Calculated properties

clean Mo(110) surface, band of the Si-H stretch of SiH bonded to four Mo (one mode per cell) at the reacting site after the step SiH2* → SiH* + H* (earlier: SiH4 dissociates at its bond to H, then the fragment gives H to the face), computational cell 1.1 nm² in area; rev-vdW-DF2 (remark: not checked against measurements; the product may have lower forms); infrared intensity (per cell, field normal to the surface) 35 km/mol
amorphous oxide of In and Zn in the atomic ratio 1:5, Zn atom (bonded to 4 O; 2.92 Å from the defect) at an O vacancy (charge +2; the missing O was bonded to 2 In and 2 Zn; nearest metals Zn at 2.3 Å, Zn at 2.4 Å, In at 2.4 Å, In at 2.7 Å and Zn at 2.9 Å); HSE06 on r2SCAN geometries (remark: such values missed their lab check; a learned potential made the glass); quadrupole coupling C_Q of ⁶⁷Zn -16.1 MHz
monoclinic HfO2 in P2_1/c, No. 14, Hg_Hf, q = -3, S = 1/2, approximately C1 symmetry; HSE06 (remark: this charge is never the stable one); net spin on all the Hf atoms 0.09 electrons; net spin on all the Hg atoms 0.46 electrons; net spin on all the O atoms 0.46 electrons
homogeneous gas reaction SnCl4 + GeH3 → SnCl3 + GeH3Cl (abstraction route); PW6B95-D3(BJ)//ωB97X-D3(BJ); reaction enthalpy at 298 K -71.8 kJ/mol
amorphous In-Ga-Zn oxide (In:Ga:Zn = 3:1:1), In atom (with a share of the trapped electrons; neighbours O at 2.15, 2.17, 2.23, 2.32 and 2.33 Å; nearest metal Ga at 3.03 Å; 1.99 Å from the defect) at an O vacancy with one H 2.2 Å away (charge -1; as H on metal; the missing O was bonded to 4 In; the metals nearest to the vacant site are In at 1.8 Å, In at 2.0 Å, In at 2.4 Å, In at 2.6 Å and In at 3.7 Å); r2SCAN ΔSCF (remark: not checked against measurements; a learned potential made the glass; it may ionize in a larger cell; metals trap two of the electrons, and in HSE06 such forms are almost never as stable as charge +1; without the cell's charged background, about 0.2 eV higher per unit of positive charge); core-level In 3d binding-energy shift (relative to its element's mean in the defect-free film) -0.24 eV
amorphous InGaZnO4 with a surface OH density of 6.9 nm⁻², band of the O-H stretch of OH bonded to Ga and In (one mode per cell) at the reacting site before the step O-H* + MoO2Cl2 → O-MoO2Cl* + HCl, computational cell 1.2 nm² in area; PBEsol (remark: not checked against measurements; one small patch, and a learned potential made the glass; rough, from few k-points); infrared intensity (per cell, summed over both in-plane directions) 37 km/mol
ZrSiO4 in I41/amd, Al on Si's site next to N on O's site, in its lowest form at each charge; DD-r2SCAN (remark: the supercell may bias an open shell's anisotropy; not checked against measurements); slope of the formation energy with tensile biaxial strain in the (001) plane (charge +3, Fermi level at the valence band top) -207 meV/%; slope of the formation energy with tensile strain under uniaxial stress along [100] (charge +3, Fermi level at the valence band top, minimum over orientations) -118 meV/%; slope of the formation energy with tensile strain under uniaxial stress along [100] (charge +3, Fermi level at the valence band top, maximum over orientations) -79 meV/%
amorphous oxide of In and Zn in the atomic ratio 5:1, O atom (bonded to 3 In and 1 Zn; 3.34 Å from the defect) at an O vacancy (charge +2; the missing O was bonded to 2 In and 2 Zn; nearest metals Zn at 2.3 Å, In at 2.4 Å, In at 2.4 Å, Zn at 2.7 Å and In at 3.8 Å); r²SCAN (remark: not checked against measurements; a learned potential made the glass; without the cell's charged background, about 0.2 eV higher per unit of positive charge; with the core hole its sign may differ); initial-state O 1s binding-energy shift (relative to its element's mean in the defect-free film) 0.10 eV; initial-state O 1s binding-energy shift (relative to the same atom without the defect) -0.06 eV
HfZrO4 in Pc, No. 7, F_O–Si_Hf complex, polar orthorhombic phase, Hf and Zr in alternate (001) planes, charge 0, spin 1/2, on the O site with 2 Hf and 1 Zr at a mean 2.11 Å, about C1 symmetry, nucleus: O with 1 Hf at 2.09 Å and 2 Zr at 2.09 to 2.17 Å, 2.53 Å from the atom with the most spin; DD-PBE0 on HSE06 geometries (remark: this charge is never the stable one); isotropic ¹⁷O hyperfine coupling a -33.0 MHz; axial ¹⁷O hyperfine coupling b (A∥ = a + 2b) -4.39 MHz; quadrupole coupling eQVzz/h of ¹⁷O 1.39 MHz; net spin on the atom (in its Voronoi cell) 0.043 electrons
heavily beryllium-doped BP (F-43m, 1.3×10²¹ dopant atoms/cm³ on 3.12% of the boron sites), non-SOC calculation, ordered array of neutral impurities, host at its undoped r2SCAN lattice constants; LAK on r2SCAN geometries (remark: not checked against measurements); band velocity relative to the undoped band's (corrected for the array's band folding, at the Fermi surface) 0.98; spectral weight kept by the unfolded band (at the Fermi surface) 89 %; share of the band on Be (at the Fermi surface) 3.9 %; share of the band on the replaced atom before doping (at the Fermi surface) 1.4 %
vacant N site near the boundary between Si3N4 and GaN(1-100), a-Si3N4 side, 3.5 Å from interface 2, site with 3 Si nearest neighbors; HSE06 (remark: one site in one model; a metastable level; the defect moves or rebonds away from this site; this method missed its lab check); transition level above valence band of GaN (0/-1) 2.79 eV; transition level below conduction band of GaN (0/-1) 0.42 eV; transition level above valence band of amorphous Si3N4 (0/-1) 1.84 eV; transition level below conduction band of amorphous Si3N4 (0/-1) 2.60 eV
3C-SiC in F-43m, Zn on Si's site, 3C polytype, charge 0, spin 1, about C3v symmetry, nucleus: Zn with 4 C at 1.96 to 2.09 Å, part of the defect, 2.08 Å from the atom with the most spin; r2SCAN on HSE06 geometries; quadrupole coupling eQVzz/h of ⁶⁷Zn -41.0 MHz; net spin on the atom (in its Voronoi cell) 0.153 electrons
reaction 5 Ti(N(CH3)2)2Cl2(g) + 22 SiHCl3(g) → Ti5Si3(s) + 19 SiCl4(g) + 10 CH3NCH2(g) + 16 H2(g); RPBE//rev-vdW-DF2 (remark: this method missed its lab check, putting depositions too far uphill); electronic reaction energy 16.80 eV; reaction free energy with each gas at 1 bar (200 °C) 5.57 eV; reaction free energy with each gas at 1 bar (300 °C) 3.70 eV; reaction free energy with each gas at 1 bar (400 °C) 1.80 eV
amorphous oxide of In and Ga in the atomic ratio 1:5, O atom (bonded to 1 In and 3 Ga at 1.87 to 2.60 Å), defect-free quenched configuration #6; r²SCAN (remark: such values missed their lab check; a learned potential made the glass); quadrupole coupling C_Q of ¹⁷O 5.32 MHz; field-gradient asymmetry η 0.15
clean (001) surface of anatase TiO2, etch step *Ti + *OH + HBr(g) → *Ti-Br + H2O(g) (HBr turning OH into H2O; once the site has reacted with 1 HBr), periodic surface cell, 1.28 nm² in area; RPBE//r2SCAN+rVV10 (remark: not checked against measurements; the surface is metastable, as it has a lower form); reaction energy (from the separated reactants to the separated products) 0.06 eV
aqueous Ga-N scission with HCl as the etching species (Ga(OH)F(H2O)-NHGa(OH)2(H2O) cluster for GaN), 3 extra explicit H2O, [preassociated etchant] = 1 M, via initial coordination of the entering group to the metal; ωB97M-V/SMD//B3LYP-D4 (remark: this method missed its lab check; the metal has fewer neighbors than in many solids, so may react far more easily than its film; the metal may hold too few waters; ωB97M-V's barriers on metals are below measured ones; forms with a further bridge, which can be much lower, were left out); Gibbs energy barrier at 25 °C (largest rise from the reactants or any minimum reached first) 55.3 kJ/mol; log10 of the Eyring rate per bond in s⁻¹ (25 °C, 1 mol/L of preassociated etchant) 3.1
hydrogenated amorphous silicon carbide (SiC:H) with 42% H (modelled as Si40C44H60), reaction Si-Si + H2S → Si-SH + H-Si of one molecule with one Si-Si bond, at one 2.47 Å bond picked as typical, with the attacked Si bonded to 3 C and 1 Si, and the leaving Si to 3 C and 1 Si at angles of 101°, 110° and 119° to the bond, with the molecule beside it, before it reacts; r2SCAN+rVV10 (remark: the glass is a bond-switching model); distance from the attacked Si to the leaving Si 2.61 Å; distance from the attacked Si to the molecule's S 2.45 Å; distance from the molecule's S to the transferred H 1.37 Å; distance from the leaving Si to the transferred H 4.06 Å
Ni(CH2CHCH)(a) → Ni(a) + CH2CHCH(a) on the NiAl(100) surface terminated by Al; rev-vdW-DF2; Ni-C distance in the transition state (breaking bond) 2.71 Å; magnitude of the transition state's imaginary frequency (rigid slab) 37 cm-1; net Bader charge on the adsorbate in the transition state -3.20 e; zero-point correction to the forward barrier -0.06 eV
polar orthorhombic (Pca21) HfO2 with Sc on 6.25% of the cation sites and compensating vacancies on 1.56% of the O sites, (111) film at 0% biaxial strain, one quasi-random Hf30Sc2O63 cell, uniform polarization reversal with the polar and spacer layers swapping roles; r²SCAN (remark: the same calculation in r2SCAN+rVV10 missed its lab check; real films switch at far lower fields); intrinsic coercive field from the path's steepest slope (forward) 15.9 MV/cm; intrinsic coercive field from the path's steepest slope (backward) 14.7 MV/cm
Rh(EtCp)(chd) adsorbed on Rh(111) precovered with 5.7 NH per nm², 1.57 nm² cell, chd: 1,3-cyclohexadiene; rev-vdW-DF2 (remark: this method missed its lab check on clean surfaces; it binds differently on the clean surface); change in adsorption energy from the clean surface (positive if weaker) 0.50 eV
N on O's site near the interface of amorphous HfO2 on amorphous In2O3, 0.6 Å into the amorphous In2O3 from interface 1; TASK (remark: one site in one model; a metastable level in HSE06; the glass itself may hold the carrier; includes a wider rearrangement of the stack; a lower state of another sort isn't counted; the same calculation in HSE06 missed its lab check); transition level above valence band of amorphous In2O3 (+5/+4) 1.49 eV
ZrSSe(S-Zr-Se)/SnSe2 in AbC AbC stacking, ZrSSe on top and its atoms listed from the bottom, stacking sequence read from the bottom up, capital letters denote anions, lattice-matched by strain; HSE06 on r2SCAN+rVV10 geometries (remark: not checked against measurements); calculated band gap 1.34 eV
AlN in P6_3mc, No. 186, ordered substitutional alloy with B occupying 1/4 of the Al sites, wurtzite structure, neutral Al3BN4 cell of symmetry Cm, B fills whole (0001) planes, in tension along [0001], other stresses relaxed; r²SCAN (remark: the cell distorts with no load, and only one orientation of that was followed; B has broken a bond, so the cell is no longer wurtzite); true tensile stress (at 1% tensile strain) 4.33 GPa; true tensile stress (at 2.5% tensile strain) 11.1 GPa; true tensile stress (at 5% tensile strain) 22.2 GPa; true tensile stress (at 7.5% tensile strain) 32.5 GPa; true tensile stress (at 10% tensile strain) 41.4 GPa; true tensile stress (at 12.5% tensile strain) 48.6 GPa
antiparallel bilayer of WGe2N4 in AbBcBbA CbBaBbC stacking, site letters run upward through the stack, cations lowercase and anions uppercase; HSE06 on r2SCAN+rVV10 geometries (remark: not checked against measurements); valence band maximum relative to the vacuum above (at Γ) -5.510 eV; share of the valence band maximum on layer 1 from the bottom 50 %; share of the valence band maximum on layer 2 from the bottom 50 %; conduction band minimum relative to the vacuum above (at K) -3.838 eV; share of the conduction band minimum on layer 1 from the bottom 50 %; share of the conduction band minimum on layer 2 from the bottom 50 %
Ta adatom on free-standing monolayer 2H-WS2; r2SCAN+rVV10+SOC (remark: the same atoms are lower as another defect; such values missed their lab check); transition level above valence band (+1/0) 0.66 eV; transition level below conduction band (+1/0) 1.05 eV; transition level relative to the vacuum level (+1/0) -5.06 eV; transition level above valence band (0/-1) 1.66 eV; transition level below conduction band (0/-1) 0.05 eV; transition level relative to the vacuum level (0/-1) -4.06 eV
additional beryllium atom in the amorphous Ru37Ta37N26 matrix, largest-void insertion with ionic relaxation, mean of the per-site values; r²SCAN (remark: a learned potential made the glass); magnetic moment of Be (at rest) 0 μB; distance from Be to its nearest atom (at rest) 1.74 Å
monoclinic ZrO2 in P2_1/c, No. 14, C_O–Hf_Zr complex, q = +4, 3-coordinate O site, point group C1; HSE06 at r2SCAN's lattice (remark: the structure may be metastable in r2SCAN); mean distance from C to 2 O neighbours (for the defect's C) 1.303 Å
Me-amd adsorbed on Ru(10-15) precovered with 11.8 O per nm², 1.35 nm² cell, Me-amd: N,N'-dimethylacetamidinate; optB88-vdW//rev-vdW-DF2 (remark: the same calculation in rev-vdW-DF2 missed its lab check on clean surfaces; the search may have missed a lower arrangement of the layer); formation energy (against CH4(g), NH3(g) and H2(g)) 2.56 eV; change in adsorption energy from the clean surface (positive if weaker) 0.75 eV
Ge(100)-p(2×2) (clean, buckled dimers), C atom (bonded to 3 C and Ru) of intact adsorbed Ru(EtCp)2, surface coverage 0.78 nm⁻²; PBEsol ΔSCF on r2SCAN+rVV10 geometries (remark: its lab check passed, but had no case like this; partly dissociated, with a bond stretched by over 18%; less sure, as electrons probably drifted into a level that the hole pulls down); core-level C 1s binding energy (from the vacuum level of the adsorbate-free surface, calibrated to one measured line) 290.05 eV
gas-phase protonolysis TS for SiHCl3 + CH3SH → SiHCl2SCH3 + HCl, singlet-state reaction; ωB97X-D3(BJ); Si-Cl distance (breaking bond) 2.61 Å; Si-Cl Mayer bond order (breaking bond) 0.50; H-S distance (breaking bond) 1.46 Å; H-S Mayer bond order (breaking bond) 0.68; Si-S distance (forming bond) 2.23 Å; Si-S Mayer bond order (forming bond) 0.87
oxygen vacancy with incorporated sulfur near the interface between amorphous HfO2 and the amorphous InGaZnO4 beneath it, z = 0.0 Å into amorphous HfO2, with z = 0 at interface 1; r²SCAN (remark: one site in one model; a metastable level in HSE06; the glass itself may hold the carrier; includes a wider rearrangement of the stack; the same calculation in HSE06 missed its lab check); transition level above valence band of amorphous InGaZnO4 (+3/+2) 0.76 eV; transition level above valence band of amorphous InGaZnO4 (+1/0) 0.97 eV
zinc-blende GaP in F-43m, Ga on P's site, charge +1, spin 3/2, about Td symmetry, nucleus: P with 4 Ga at 2.35 to 2.36 Å, 7.72 Å from the atom with the most spin, mean of 12 alike; HSE06 (remark: the ground state is unsure; the isotropic part lacks core polarization); principal ³¹P hyperfine value (smallest in size) 4.74 MHz; principal ³¹P hyperfine value (middle in size) 4.84 MHz; principal ³¹P hyperfine value (largest in size) 10.5 MHz